Task: estimate the ωB97M-V//ωB97X-D3(BJ) result for gaseous Fe(CO) (name: carbonyliron) (remark: spin-contaminated).
Answer: Fe 4s character of the added electron's orbital in the geometry-optimised anion 60 %, C 2s character of the added electron's orbital in the geometry-optimised anion 11 %, Fe 3d character of the added electron's orbital in the geometry-optimised anion 4 %, portion of the geometry-optimised anion's extra-electron orbital falling outside the shells occupied in the free atoms 25 % and RMS radius of the excess-electron orbital in the relaxed anion 2.1 Å